DFT results

RPBE//rev-vdW-DF2 run on O atom on ethylbenzene-precovered Ru(101̄5), 1.8 PhEt per nm², 1.69 nm² cell, PhEt: ethylbenzene (remark: the same calculation in rev-vdW-DF2 missed its lab check on clean surfaces) finished: formation energy (against H2O(g) and H2(g)) = -0.69 eV
r²SCAN+rVV10//rev-vdW-DF2 run on SiH₃SiHSiH₃ adsorbate on a tetragonal MoSi₂(112) slab with Si termination and a pre-existing Cl adlayer of 8.1 atoms nm⁻², 1.24 nm² cell (remark: the same calculation in rev-vdW-DF2 missed its lab check on clean surfaces; the surface itself rearranges; the layer rearranges into a higher form than its reference, and a lower one may exist; the layer has a lower arrangement that the search missed; may include a further rebuilding of the surface) finished: formation energy (against SiH4(g) and H2(g)) = -0.15 eV, change in adsorption energy from the clean surface (positive if weaker) = 0.94 eV
DFT-r2SCAN run on interstitial Zn near the interface of amorphous HfO2 on amorphous In3GaZn2O8, 2.9 Å into the amorphous HfO2 from interface 2, bonded to 5 O at charge +2, Fermi level at the VBM of amorphous In3GaZn2O8, against hcp Zn (remark: one site in one model; not checked against measurements) finished: formation energy (charge +2) = -3.64 eV
DFT-HSE06 run on Ge vacancy near the interface of a HfO₂/SiO₂ bilayer on Si₀.₇₅Ge₀.₂₅(001) strained to match Si, 7.3 Å into the Si0.75Ge0.25 from interface 4, the lower (001) face of Si0.75Ge0.25 against SiO2, at a site bonded to 1 Ge + 3 Si, Fermi level at the VBM of Si0.75Ge0.25, against Ge (remark: one site in one model; the defect moves or rebonds away from this site; not converged with the cell's size; not checked against measurements) finished: formation energy (charge -1) = 3.69 eV, formation energy (charge -2) = 4.27 eV